Computed values

PBEsol ΔSCF on r2SCAN+rVV10 geometries gives a surface Al atom (bonded to F and 3 O, and to N of the adsorbate; 1.5 Å below the adsorbate-free surface's top heavy atom) beside intact adsorbed SiH3(NiPr2) on non-crystalline Al2O3 carrying 7.2 fluorine atoms per nm² of surface (adsorbate coverage of 0.90 per nm²) (remark: its lab check passed, but had no case like this; one small patch, and a learned potential made the glass; the surface is metastable, as it has a lower form; its calibration, in a metal, may not carry over; a bond of the surface opens) an Al 2p3/2 core ionization energy (relative to the vacuum level of the surface with no adsorbate, calibrated using one experimental peak) of 81.58 eV.